Computed values

formula  case  method  remark  H-H bond length in the molecule [Å]  maximum atomic displacement in the sheet [Å]  net spin magnetisation [μB]
one H2 molecule on freestanding O-doped porous monolayer h-BN (one N and the three adjacent atoms removed, O substituting for the 6 rim atoms)  physisorbed  r2SCAN+rVV10  -  0.745  0.03  0.00
one H2 molecule on free-standing monolayer 1H-MoS2 with one S vacancy in the upper face  in its physisorption well on the upper side  r2SCAN+rVV10  the molecule can also react with the sheet  0.744  0.00  0.00